Task: estimate the DFT (PBEsol) result for Fe$_{2}$InB$_{2}$ (space group Cmmm) (remark: not the ground state).
Answer: compression modulus 189 GPa

Task: estimate the DFT-LDA result for InGa$_{2}$AlSb$_{2}$As$_{2}$ (space group Cm).
Answer: compression modulus 60 GPa

Task: estimate the DFT (PBEsol) result for LaYC$_{4}$ (space group Cmmm).
Answer: compression modulus 111 GPa

Q: What does DFT (PBEsol) give for Rh$_{2}$CuAl (space group P4mm)?
A: The compression modulus is 208 GPa.

Task: estimate the HSE06 hybrid DFT result for HfAgCu (space group I4mm).
Answer: compression modulus 128 GPa

Task: estimate the rigid-ion Morse (force field) result for BaCa2O3 (space group Immm).
Answer: compression modulus 86 GPa

Task: estimate the MACE-MPA-0 (machine-learned potential) result for YRhC$_{2}$ (space group Amm2).
Answer: compression modulus 158 GPa

Q: What does DFT (PBEsol) give for NaFeO$_{6}$Cl (space group P312)?
A: The compression modulus is 73 GPa.

Q: What does DFT (PBEsol) give for CaCu$_{4}$P$_{2}$ (space group R-3m)?
A: The compression modulus is 105 GPa.

Q: What does rVV10 give for MoTe$_{3}$S$_{8}$ (space group R-3m)?
A: The compression modulus is 35 GPa.

Q: What does HSE06 hybrid DFT give for Al$_{2}$Ga$_{2}$P$_{2}$NSb (space group Pmm2)?
A: The compression modulus is 88 GPa.

Q: What does DFT-LDA give for CsLaIn2I6 (space group R3)?
A: The compression modulus is 12 GPa.